niobium molybdenum sulfide (NbMoS4) in Cm, no. 8 by r2SCAN+D3(BJ) -> density of states within about 0.2 eV of the Fermi level 0.461 states/eV per atom
ordered GaSe0.5S0.5 in R3m, no. 160 by PBE+D3(BJ) -> calculated smallest direct gap 1.142 eV